DFT (LDA) predicts that lutetium indium gallium nitride (LuInGa2N4) (space group P3m1) has an electron effective mass of 0.16 mₑ.
PET-OMat-S (machine-learned potential) gives CsGeBr3 (space group Pnma) a lowest ω_opt(Γ) (< 0 if imaginary) of -66.72 cm^-1.
DFT-r2SCAN predicts that calcium aluminum gallium telluride (Ca2Al3GaTe8) (space group Pm) has a mean separation ⟨d⟩ between aluminum and its 4 closest neighbors of 2.636 angstrom and a mean separation ⟨d⟩ between gallium and its 4 closest neighbors of 2.640 angstrom.
Stillinger-Weber (force field) predicts that Cd7S4TeSe2 (space group Cm) has a bulk elastic modulus of 56 GPa.
DFT-r2SCAN predicts that intermetallic La4Zn3Ga (space group R-3m) (remark: without LO-TO splitting) has a top zone-centre optical mode of 123 cm^-1.
PET-OMat-S (machine-learned potential) gives Be2Si2P3As (space group C2) a lowest ω_opt(Γ) (< 0 if imaginary) of 157.5 cm^-1.
DFT-HSE06 predicts that gadolinium niobium oxide (GdNbO4) (space group I4_1/amd) (cell parameters taken from GdVO4) has a max. atomic spin moment m_s of 6.923 μ_B.
DFT (LDA) gives tantalum zirconium nitride (Ta2ZrN3) (space group P-62c) a calculated energy gap of 0.00 eV.